Simulation summary

r2SCAN meta-GGA run on orthorhombic intermetallic CdZrNi₂In (Cmmm), +1% uniaxial strain along [001] finished: DOS near EF (about ±0.2 eV) = 0.568 states/eV per atom
DFT (PBEsol) run on V (Im-3m) finished: DOS near EF (about ±0.2 eV) = 1.709 states/eV per atom, Fermi velocity averaged over the Fermi surface = 4.091 10⁵ m/s, Tm = 2222 K [measured: melting point = 2163 K (uncertain)]
PW91 run on tetragonal strontium tin lead oxide Sr₂SnPbO₆ (P4/mmm) (remark: doubtful) finished: DOS near EF (about ±0.2 eV) = 0.047 states/eV per atom
DFT (PBEsol) run on monoclinic BaNi₂GeAs (C2/m), +1% uniaxial strain along [010] finished: DOS near EF (about ±0.2 eV) = 0.649 states/eV per atom, energy difference ΔE with respect to the unstrained lattice = 0.662 meV atom⁻¹, σ_uniaxial (tensile > 0) = 1.151 GPa
DFT (PBE) run on tetragonal strontium hafnium ruthenium oxide Sr₂HfRuO₆ (I4/m) finished: DOS near EF (about ±0.2 eV) = 0.267 states/eV per atom, spin polarisation in the vicinity of the Fermi level = -98.51 %, maximum local spin moment = 1.069 Bohr magnetons
DFT (PBE) run on tetragonal hafnium niobium oxide HfNbO₄ (P-4m2) finished: DOS near EF (about ±0.2 eV) = 0.658 states/eV per atom
DFT (PBEsol) run on TaNbAl6 (P-6m2) finished: DOS near EF (about ±0.2 eV) = 0.477 states/eV per atom
LAK run on hexagonal molybdenum rhenium sulfide MoReS₄ (P-6m2) finished: DOS near EF (about ±0.2 eV) = 0.551 states/eV per atom